Calculated properties

Formula & System & Theory & Remark & E$_{seg}$ at the most favorable segregation site, relative to a substitutional site in bulk Rh (negative if bound) [eV] \\
\hline
Co at the Σ5 (001) twist grain boundary in fcc Rh & 1 solute atom per 0.72 nm² & RPBE & the same calculation in r2SCAN missed its lab check & -0.11 \\